Crystal; Case; Theory; Remark; Energy difference from the polar Pca2_1 phase, E − E(Pca2_1) [meV per formula unit]
vacancy-compensated B-doped HfO2 (monoclinic, P21/c) with 6.25% B on cation sites and 1.56% vacancies on O sites; stress-free, one quasi-random Hf30B2O63 cell; GGA-PBEsol; not checked against measurements; -60.2
Zn-substituted Pbca ZrO2 (antipolar orthorhombic), Zn/(all cations) = 3.12%, compensating O vacancy site fraction = 1.56%; stress-free, one quasi-random Zr31ZnO63 cell; r2SCAN meta-GGA; not checked against measurements; -5.3
6.25 cat.% Y-doped tetragonal (P42/nmc) ZrO2 with charge-compensating vacancies on 1.56% of the oxygen sites and the dopants filling consecutive cation planes perpendicular to the c axis of the polar phase; stress-free, Zr30Y2O63 cell; HSE06 on r2SCAN+rVV10 geometries; the same calculation in r2SCAN+rVV10 missed its lab check; 4.8
tetragonal (P42/nmc) ZrO2 with La on 6.25% of the cation sites and Nb on 6.25% of the cation sites; stress-free, one quasi-random Zr28La2Nb2O64 cell; GGA-PBEsol; the same calculation in r2SCAN+rVV10 missed its lab check; 1.9